formula; symmetry; system; method; remark; work function [eV]
LiFeSSe; P3m1; (11-20) surface, 8.8 Å film; LDA; doubtful; 4.42
nickeline (nickel arsenide); -; (10-10)-oriented surface, 12.6 Å film; PBE; -; 4.86
MgZr (11-20) surface; R-3m; 10.6 Å film; optB88-vdW; -; 3.61
FeSb2; -; (010) film, about 13 Å thick, with Sn for the outermost Sb; LDA; doubtful; 4.07